compound; space group; lab value; functional; ΔEf [eV/atom]
α-cristobalite SiO2; P41212; formation enthalpy = -907.8 kJ/mol (alpha cristobalite, 298 K); DFT (PBEsol); -2.8